First-principles data

| compound | case | theory | remark | result |
|---|---|---|---|---|
| third transition state in the aqueous cleavage of the Si-P bond of SiF3-PH2 (a cluster model of phosphorus-doped silicon) by OH⁻ | 3 further explicit waters, etchant at 1 mol/L, associative path; at this point: H transfer | B3LYP-D4/C-PCM | - | Si-P distance (bond to the leaving group) 4.124 Å; magnitude of the imaginary frequency 334 cm-1 |
| bond scission in Al(CH3)3* to give Al(CH3)2* and CH3* on Mo(110) with a pre-existing N(CH3)2 adlayer of density 4.5 nm⁻² | 1.12 nm² cell | harmonic transition-state theory on r²SCAN+rVV10//rev-vdW-DF2 | the same calculation in rev-vdW-DF2 missed its lab check on clean surfaces' barriers; the layer rearranges into a higher form than its reference, and a lower one may exist; the barrier may be far too high, as the top wasn't joined to the reactant; no saddle, as the path falls straight to the products; may be too fast, as any rise to the separated fragments isn't counted | log10 of the forward rate constant in s⁻¹ (200 °C) -1.2; log10 of the forward rate constant in s⁻¹ (300 °C) 0.5; log10 of the forward rate constant in s⁻¹ (400 °C) 1.7; log10 of the reaction probability per collision from the gas (300 °C, if the layer doesn't block it) -11.8 |